Simulation summary

Crystal & Symmetry & System & Functional & Calculated band gap [eV] & measured \\
\hline
LaAuO3 & R-3c & on the lattice of LaCuO3 & vdW-DF & 0.0 & - \\
CdZn$_2$O$_3$ & No. 186 & - & DD-r2SCANH & 2.0 & - \\
SnGeSi$_4$ & No. 156 & - & HSE06 & 0.7 & - \\
Mn$_2$FeSi & No. 123 & lattice fixed to that of Mn$_2$FeZn & LDA & 0.0 & - \\
ordered Ba$_2$Si$_{0.5}$Ge$_{0.5}$S$_2$Se$_2$ & No. 6 & under uniaxial strain of +0.75% in the [010] direction & r2SCAN+D3(BJ)-ATM & 2.6 & - \\
anatase-type TaNO & - & (001) biaxial strain, ε = -1.5% & B3LYP & 2.7 & unstrained TaNO (P21/c): band gap 2.5 eV (approximate value) \\
V2PdCu & P4/mmm & - & SG4 & 0.0 & - \\
La2ScSnN & P4/mmm & on the lattice of La2YSnN & HSE06 & 0.0 & - \\
YIn$_2$ScN$_4$ & No. 6 & - & HSE06 & 1.9 & - \\
CsYSnCl$_6$ & No. 149 & - & DD-RSH-CAM & 6.4 & - \\
TiPdNiIn & No. 216 & - & M06-SX & 0.0 & - \\
zinc-blende ZnSe & - & uniaxial [110] strain of +2.25%, laterally clamped & HSE06 & 2.3 & unstrained ZnSe (F-43m): band gap 2.58 eV (298 K) \\
rock-salt vanadium carbide & - & - & GW (G0W0 from PBE) & 0.0 & band gap 0 eV (NaCl type, a metal, no gap) \\
YMn2Ga2C & P4/mmm & - & vdW-DF-cx & 0.0 & - \\
Ti5Pd3 & P4/mmm & - & HSE06 & 0.0 & - \\
VMo$_2$Co$_9$ & No. 164 & - & r2SCAN+rVV10 & 0.0 & - \\